DFT results

Compound, Symmetry, Case, Method, Remark, "Distance from the Ar atom to its nearest neighbour, O (charge +3) [Å]"
B-Nb2O5, C2/c, interstitial Ar, DD-RSH-CAM, the guest may have taken a host atom's site, 2.59